ωB97X-D3(BJ) gives gaseous Pt(CO)3(CNMe)⁻ (doublet, in loosely held pieces, anion of: tricarbonyl(methyl isocyanide)platinum) a d_min(Pt–C) of 1.905 Å.